Calculated properties

With transition-state theory with Eckart tunneling on r2SCAN-D4//ωB97X-D3(BJ), we obtain for the gas-phase reaction CoCp2 + SiF(OSiH3)3 → CoCpF + Si(OSiH3)3(cyclo[CHCHCHCHCH]) (second reactant: a molecular model of a fluoride; surface modeled: silica) (remark: not checked against measurements; needs a change of spin, so may be far slower; another path, which needs no crossing of spins, may set the rate) a log₁₀ k∞(100 °C) on the quartet PES (k∞ in cm³ molecule⁻¹ s⁻¹) of -40.7, a log₁₀ k∞(200 °C) on the quartet PES (k∞ in cm³ molecule⁻¹ s⁻¹) of -35.4, a log₁₀ k∞(300 °C) on the quartet PES (k∞ in cm³ molecule⁻¹ s⁻¹) of -32.0 and a log₁₀ k∞(400 °C) on the quartet PES (k∞ in cm³ molecule⁻¹ s⁻¹) of -29.5.